r2SCAN+rVV10 run on amorphous phase of GeSe₂, one triplet O2 molecule (remark: not checked against measurements; a learned potential made the glass; the search can miss sites where the gas takes an electron or reacts; in some cells the top is approximate, as no saddle converged) finished: median activation energy of permeability for 5 model cells (peak of the lowest-barrier path across the glass, gas-phase reference) = 0.40 eV, permeation activation energy EP including zero-point energy (highest point of the easiest path across the glass, gas-phase reference, 5-cell median) = 0.42 eV, activation energy for diffusion, from the most stable site to the top of the easiest path through the glass (median of 5 cells) = 0.66 eV, E_diff incl. ZPE (top of easiest path through the glass vs. lowest site, median of 5 cells) = 0.67 eV
PBE0-D3(BJ) on r2SCAN+rVV10 geometries run on amorphous SiO2 with one OH group to six Si (modelled as Si36O75H6), one NO molecule, at one cell's bottleneck, centred 1.18 Å from the nearest atom of the undisturbed glass, closest contact O to H 2.03 Å (remark: not checked against measurements; the glass is a bond-switching model; the search can miss sites where the gas takes an electron or reacts; what the saddle joins is unconfirmed; the top is approximate, as no saddle converged) finished: overall permeation barrier along the optimal minimum-energy path (MEP) through the glass, referenced to the isolated gas species = 0.63 eV, energy barrier for diffusion along the easiest path through the glass (highest point minus lowest-energy site) = 0.89 eV
r2SCAN on r2SCAN+rVV10 geometries run on amorphous LaAlO3, one He atom (remark: not checked against measurements; a learned potential made the glass; in some cells the top is approximate, as no saddle converged) finished: median activation energy of permeability for 5 model cells (peak of the lowest-barrier path across the glass, gas-phase reference) = 1.26 eV
r2SCAN on r2SCAN+rVV10 geometries run on amorphous phase of GeS₂, one Kr atom, at one cell's bottleneck, centred 1.94 Å from the nearest atom of the undisturbed glass, closest contact Kr to S 3.22 Å (remark: not checked against measurements; a learned potential made the glass) finished: overall permeation barrier along the optimal minimum-energy path (MEP) through the glass, referenced to the isolated gas species = 1.25 eV, energy barrier for diffusion along the easiest path through the glass (highest point minus lowest-energy site) = 1.17 eV
r2SCAN+rVV10 run on amorphous phase of Na₂Si₂O₅, one He atom, at one cell's bottleneck, in a ring of 4 Na, 1 Si and 5 O atoms, centred 1.21 Å from the nearest atom of the undisturbed glass, closest contact He to Na 1.92 Å (remark: not checked against measurements; a learned potential made the glass; bonds of the glass change) finished: overall permeation barrier along the optimal minimum-energy path (MEP) through the glass, referenced to the isolated gas species = 0.58 eV, energy barrier for diffusion along the easiest path through the glass (highest point minus lowest-energy site) = 0.61 eV, zero-point energy (ZPE) correction to the energy barrier for permeation = 0.05 eV
r2SCAN on r2SCAN+rVV10 geometries run on amorphous phase of TiSi₂O₆, one H2O molecule, at one cell's bottleneck, in a ring of 4 Ti, 5 Si and 9 O atoms, centred 1.92 Å from the nearest atom of the undisturbed glass, closest contact H to O 2.21 Å (remark: not checked against measurements; a learned potential made the glass; a lower path may be missing) finished: overall permeation barrier along the optimal minimum-energy path (MEP) through the glass, referenced to the isolated gas species = 0.13 eV, energy barrier for diffusion along the easiest path through the glass (highest point minus lowest-energy site) = 1.34 eV
r2SCAN on r2SCAN+rVV10 geometries run on amorphous GeO2, one Ar atom, at one cell's bottleneck, in a ring of 11 Ge and 11 O atoms, centred 1.79 Å from the nearest atom of the undisturbed glass, closest contact Ar to O 2.65 Å (remark: not checked against measurements; a learned potential made the glass) finished: overall permeation barrier along the optimal minimum-energy path (MEP) through the glass, referenced to the isolated gas species = 1.82 eV, energy barrier for diffusion along the easiest path through the glass (highest point minus lowest-energy site) = 1.81 eV
r2SCAN on r2SCAN+rVV10 geometries run on amorphous phase of HfAl₂O₅, one N2 molecule (remark: not checked against measurements; a learned potential made the glass; for the intact gas, which may also react with the glass; in some cells the gas is partly an ion, which semilocal DFT favours, or one of the path's saddles is unconfirmed, so the barrier may be too low, or a lower path may be missing, or the gas reacts beyond the saddle) finished: median activation energy of permeability for 5 model cells (peak of the lowest-barrier path across the glass, gas-phase reference) = 4.97 eV